Computed values

Compound; Space group; System; Theory; Remark; Calculated min. direct gap [eV]; measured
ordered Ga0.5Sc0.5N; R3m, No. 160; -; MS2; doubtful: the cell isn't fully relaxed; 2.208; -
SnO2; P42/nmc; on the lattice of ZrO2; HSE06 hybrid DFT; -; 2.375; unstrained SnO2 (rutile, P42/mnm): band gap 3.7 eV